[r²SCAN] Re4OsC in Pmm2: magnetic moment = 0.00 μB/atom
[r²SCAN] MnCoSrN2 in P2/c: magnetic moment = 0.00 μB/atom
[r²SCAN] InPt3Y in P-31c: magnetic moment = 0.00 μB/atom
[HSE] MgNi7Co2O14B2 in P2/m (remark: the magnetic order is undecided): magnetic moment = 0.08 μB/atom